We ran r2SCAN+rVV10 on cubic ordered In0.75Al0.25As (space group P-43m, #215) and found that its CBM effective mass is 0.06 m0.

We ran r2SCAN+rVV10 on monoclinic CoPd2Te6 (space group C2/m, #12) and found that its unscreened Drude plasma energy is 3.89 eV, its unscreened plasma energy (minimum over polarisation directions) is 3.17 eV, its energy of the lowest plasmon mode is 18.10 eV, its −ε1/ε2 at 633 nm is 0.38, its percentage of solar radiation absorbed by an opaque slab is 35 % and its luminous transmittance of a 10 nm thick film is 21 %.

We ran HSE06 on Mg2PdF8 (space group C2/m) and found that its calculated smallest valence-to-conduction band separation at the same k-point is 4.16 eV and its bandgap calculated with spin–orbit coupling (SOC) is 4.12 eV.

When FeCo2CuN (space group P4/mmm) is calculated with r2SCAN, the reflectance at 450 nm is 48 %, the reflectance at 550 nm is 50 %, the reflectance at 633 nm is 46 % and the reflectance at 650 nm is 47 %.